We ran r²SCAN on SrBiAlO4 (Cm) (remark: without LO-TO splitting) and found that its highest optical phonon frequency at Γ is 665 cm^-1.
We ran an optimally tuned hybrid (PBE-based, with a spin-orbit correction) on tetragonal BaAg2S2 (No. 141) and found that its calculated lowest direct band gap minus fundamental band gap from the optimally tuned hybrid is 0.11 eV.